Simulation summary

Bi2In3La (C2/c, no. 15), (001)-oriented surface, thickness t = 18.4 Å by r2SCAN+SOC => average DOS within approximately ±0.2 eV of the Fermi level 0.414 states/eV per atom
CaGePRh2 (I4mm, no. 107), (100)-oriented surface, thickness t = 10.1 Å by SevenNet-0 (machine-learned potential) => γ_surf 1.00 J m⁻²
IrNi5 (P-62m, no. 189), neutral iridium monovacancy, iridium-rich, 36 atoms/cell by GGA-PBEsol => defect formation enthalpy ΔH_f 1.79 eV
Ni3PdPt (C2/m, no. 12), neutral nickel monovacancy (next to 7 Ni, 2 Pd and 3 Pt), supercell size: 30 atoms by r2SCAN meta-GGA => average DOS within approximately ±0.4 eV of the Fermi level 1.025 states/eV per atom, spin polarization P close to the Fermi level -64.42 %, net spin magnetic moment per cell 17.99 μ_B, maximum site-projected spin moment 0.963 μ_B